First-principles data

Crystal; Case; Theory; Remark; Harmonic wavenumber [cm-1]
α-cristobalite SiO₂(101) with a single-silanol density of 4.9 nm⁻²; "loss peak (mostly the O-H stretch of weakly hydrogen-bonded OH bonded to Si; the lower in wavenumber of 2 such) in the infrared difference spectrum (after less before, reacting groups only, field normal to the surface, 20 cm-1 line width) of the step O-HfI3* + NH3 → O-HfI2(NH2)* + HI (earlier: HfI4 binds at O-H and loses I as HI), 1.6 nm² cell"; r2SCAN+rVV10; "such values missed their lab check in r2SCAN+rVV10; the product may have lower forms"; 3617